Simulation summary

atomic H adsorbed on Al/Ni-terminated NiAl(110) precovered with 0.6 Ni(Cp) per nm² (1.64 nm² of surface per periodic cell) was studied in rev-vdW-DF2 (remark: this method missed its lab check on clean surfaces; the clean surface's cell may differ in width), where its change in adsorption energy from the clean surface (positive if weaker) equals -0.05 eV. Within PBE0-D3(BJ)//ωB97X-D3(BJ), the gas-phase dissociative ionization e⁻ + Hf(MeCp)2(OMe) → Hf(MeCp)2 + OCH3⁺ (rearranged) + 2 e⁻ (remark: not checked against measurements; a ground state's spin is unsure) is found to have a thermochemical threshold energy at 0 K of 12.24 eV. Within r2SCAN+rVV10, the reaction MoO2Cl2 → MoO2Cl* + Cl* (dissociative adsorption) on bare Pd(111) (1.05 nm² cell) (remark: this method missed its lab check on barriers; a barrierless path may exist; r2SCAN+rVV10's magnetism here may be an artefact) is found to have an activation barrier (from the adsorbed state) of 0.01 eV, a transition-state energy (relative to the separated reactants) of -1.66 eV, a reverse barrier of 0.47 eV and an overall barrier (largest rise from any state to a later one) of 0.01 eV. the gas-phase dissociative ionization e⁻ + GeH(NMe2) → GeH + NMe2⁺ + 2 e⁻ was studied in r2SCAN-D4//ωB97X-D3(BJ) (remark: not checked against measurements; a ground state's spin is unsure; the ion is taken intact, though it has a lower isomer), where its thermochemical threshold energy at 0 K equals 11.80 eV. a two-atom system of uncharged Re and Au in free space (lowest electronic state found, relative to the separated-atom limit) was studied in scalar-relativistic r2SCAN (remark: not checked against measurements; lacks spin-orbit coupling, which matters here), where its interaction energy (1.8 Å apart) equals 6.699 eV, its interaction energy (2 Å apart) equals 0.765 eV, its interaction energy (2.2 Å apart) equals -1.677 eV and its interaction energy (2.4 Å apart) equals -2.446 eV. gaseous AlH(tBu) (name: (tert-butyl)hydridoaluminium) was studied in binary-encounter-Bethe (BEB) theory on Hartree-Fock orbitals with an ωB97M-V threshold (remark: not checked against measurements), where its total electron-impact ionization cross section at 8 eV equals 0.268 Å², its total electron-impact ionization cross section at 10 eV equals 0.786 Å², its total electron-impact ionization cross section at 12 eV equals 1.46 Å², its total electron-impact ionization cross section at 15 eV equals 2.96 Å², its total electron-impact ionization cross section at 20 eV equals 6.34 Å² and its total electron-impact ionization cross section at 30 eV equals 11.0 Å². Within DD-PBE0 on HSE06 geometries, Cr on Ga's site in InGaZnO4 (space group P2/m) (Ga and Zn ordered in rows, charge 0, spin 3/2, about Cs symmetry, nucleus: In with 6 O at 2.16 to 2.25 Å, 3.67 Å from the atom with the most spin) is found to have a quadrupole coupling eQVzz/h of ¹¹⁵In of 207 MHz and a net spin on the atom (in its Voronoi cell) of 0.002 electrons. Interstitial Hf in diamond cubic Si (space group Fd-3m) (charge +1, spin 3/2, about Td symmetry, nucleus: Si with 4 Si at 2.36 Å, 8.06 Å from the atom with the most spin, mean of 24 alike) was studied in DD-PBE0 on HSE06 geometries (remark: the isotropic part lacks core polarization), where its isotropic ²⁹Si hyperfine coupling a equals -2.68 MHz and its axial ²⁹Si hyperfine coupling b (A∥ = a + 2b) equals -0.07 MHz.